- InGaO₃ II, +0.75% shear strain between [0001] and [11-20]: r2SCAN meta-GGA average nearest-neighbor distance 1.987 Å, shortest center-to-vertex distance in the Ga coordination polyhedron 1.917 Å, longest Ga–X distance (X = first-shell neighbor) 1.958 Å
- SrSc2TiO6 in P-3m1, on the lattice of SrSc2HfO6: GGA-PBEsol average nearest-neighbor distance 2.080 Å, mean distance between the titanium site and the 8 closest atoms 2.157 Å